SrTiO3 in the cubic Pm-3m structure with 3.7% of the Ti atoms replaced by Mo (6.2×10²⁰ cm⁻³), periodic array of neutral dopants, at the undoped r2SCAN lattice, site symmetry 4/mmm, no spin-orbit coupling by TASK on r²SCAN geometries (remark: not checked against measurements; another form is close in energy, and other methods may prefer it) => calculated band center of the majority-spin Mo d states within the gap relative to E_VBM 2.37 eV, calculated bottom of the majority-spin Mo d level in the gap, above the valence band edge 2.15 eV, calculated top of the majority-spin Mo d impurity band in the band gap, measured from the valence band maximum 2.74 eV, filling of the majority-spin molybdenum d level in the gap 70 %, localization on Mo of the majority-spin Mo d level in the gap 54 %